1. reduced-density amorphous InGaZnO₄ (ρ = 5.24 g cm⁻³), Ga atom (bonded to 4 O; 3.42 Å from the defect) at an O vacancy holding one H (charge -1; as H on metal; the missing O was bonded to 1 In, 1 Ga and 1 Zn; nearest metals Ga at 1.8 Å, Zn at 2.1 Å, In at 2.3 Å, Zn at 2.9 Å and Zn at 3.2 Å): r2SCAN (remark: such values missed their lab check; a learned potential made the glass; it may ionize in a larger cell; metals trap two of the electrons, and in HSE06 such forms are almost never as stable as charge +1) quadrupole coupling C_Q of ⁷¹Ga -20.2 MHz, field-gradient asymmetry η 0.80
2. amorphous In-Ga oxide (In:Ga = 1:1), Ga atom (bonded to 4 O; 3.00 Å from the defect) at interstitial H (charge +1; as a hydroxyl; nearest metals Ga at 2.4 Å, In at 2.7 Å, Ga at 3.0 Å, Ga at 3.0 Å and In at 3.1 Å): HSE06 on r2SCAN geometries (remark: such values missed their lab check; a learned potential made the glass) quadrupole coupling C_Q of ⁷¹Ga 19.9 MHz
3. non-crystalline In–Ga–Zn oxide with [In]:[Ga]:[Zn] = 1:3:2, Ga atom (bonded to 4 O at 1.82 to 1.89 Å), defect-free, melt-quenched sample 3: r2SCAN (remark: such values missed their lab check; a learned potential made the glass) quadrupole coupling C_Q of ⁷¹Ga -17.5 MHz, field-gradient asymmetry η 0.82
4. a-Ga₂O₃, Ga atom (bonded to 5 O; 3.71 Å from the defect) at an O vacancy (charge 0; the missing O was bonded to 3 Ga; nearest metals Ga at 1.5 Å, Ga at 1.6 Å, Ga at 2.5 Å, Ga at 3.3 Å and Ga at 3.3 Å): LAK on r2SCAN geometries (remark: such values missed their lab check; a learned potential made the glass) quadrupole coupling C_Q of ⁷¹Ga -25.8 MHz
5. amorphous In-Ga oxide (In:Ga = 1:2), Ga atom (bonded to 4 O; to 5 O without the defect; 3.27 Å from the defect) at an O vacancy holding two H (charge 0; as two H on metals; the missing O was bonded to 1 In and 2 Ga; nearest metals Ga at 1.9 Å, In at 2.4 Å, In at 3.1 Å, Ga at 3.3 Å and Ga at 3.4 Å): HSE06 on r2SCAN geometries (remark: such values missed their lab check; a learned potential made the glass; includes a lasting rearrangement of the glass) quadrupole coupling C_Q of ⁷¹Ga 14.8 MHz
6. non-crystalline In–Ga–Zn oxide with [In]:[Ga]:[Zn] = 1:1:4, Ga atom (with a share of the trapped electrons; neighbours O at 1.83, 1.90 and 1.95 Å; nearest metal Zn at 2.44 Å; 2.75 Å from the defect) at an O vacancy holding one H (charge -1; as H on metal; the missing O was bonded to 2 Ga and 1 Zn; nearest metals Ga at 1.8 Å, Zn at 1.9 Å, Ga at 2.7 Å, Ga at 3.1 Å and Ga at 3.4 Å): LAK on r2SCAN geometries (remark: such values missed their lab check; a learned potential made the glass; it may ionize in a larger cell; metals trap two of the electrons, and in HSE06 such forms are almost never as stable as charge +1) quadrupole coupling C_Q of ⁷¹Ga -18.7 MHz, field-gradient asymmetry η 0.54
7. amorphous Ga-Zn oxide (Ga:Zn = 5:1), Ga atom (bonded to 4 O at 1.78 to 1.93 Å), defect-free, quenched sample 1: LAK on r2SCAN geometries (remark: such values missed their lab check; a learned potential made the glass) quadrupole coupling C_Q of ⁷¹Ga 25.9 MHz
8. amorphous ternary oxide containing indium and gallium in a mole ratio of 2 to 1, Ga atom (bonded to 4 O; 2.28 Å from the defect) at interstitial H (charge -1; as H on metal; nearest metals In at 1.8 Å, In at 2.2 Å, Ga at 2.3 Å, In at 2.6 Å and Ga at 3.5 Å): r2SCAN (remark: such values missed their lab check; a learned potential made the glass; usually not the lowest form at this charge) quadrupole coupling C_Q of ⁷¹Ga 33.8 MHz, field-gradient asymmetry η 0.40
9. non-crystalline In–Ga–Zn oxide with [In]:[Ga]:[Zn] = 4:1:1, Ga atom (bonded to 4 O; 3.66 Å from the defect) at interstitial H (charge -1; as H on metal; nearest metals Zn at 1.7 Å, Ga at 1.7 Å, Zn at 2.3 Å, Zn at 2.7 Å and Ga at 3.1 Å): r2SCAN (remark: such values missed their lab check; a learned potential made the glass; usually not the lowest form at this charge) quadrupole coupling C_Q of ⁷¹Ga -24.8 MHz, field-gradient asymmetry η 0.33